Computed values

Mg3Cd3Se2Te4 (space group P3m1) by PET-MAD-S 1.6 (machine-learned potential) => ΔE_f -0.9 eV per atom
Si3Ge2C (space group Imm2) by PBEsol => ΔE_f 0.1 eV per atom